{"compound": "CaSi2O5", "space_group": "P-1", "system": "Sb substituting for Si (site 5 of 5), 1 in 8", "method": "r2SCAN+D3(BJ)", "net spin moment of the cell [μB]": 1, "largest spin moment on one atom [μB]": 0.236}
{"compound": "Fr2 H4 Pt1", "space_group": "I4/mmm", "system": "neutral Fr vacancy, periodic cell with 28 atoms", "method": "DFT-r2SCAN", "net spin moment of the cell [μB]": 1, "largest spin moment on one atom [μB]": 0.105}
{"compound": "Mn5FeNi4", "space_group": "P4/m", "system": "neutral Mn-on-Ni antisite, 30-atom cell", "method": "DFT-r2SCAN", "net spin moment of the cell [μB]": 75.95, "largest spin moment on one atom [μB]": 3.755}
{"compound": "ferrous dititanate", "space_group": "P1̄", "system": "substitutional S on the O site (next to 2 Fe and 2 Ti), site fraction 1/20", "method": "DFT-r2SCAN", "net spin moment of the cell [μB]": 0.000, "largest spin moment on one atom [μB]": 3.557}